Simulation summary

LAK on r2SCAN geometries predicts that an O atom (bonded to 2 Ga and 2 Zn at 1.87 to 2.20 Å) in a-InGaZnO4 (low density, 5.53 g/cc) (defect-free, quenched sample 2) (remark: such values missed their lab check; a learned potential made the glass; the sign means little, as η is near 1) has a quadrupole coupling C_Q of ¹⁷O of 2.64 MHz.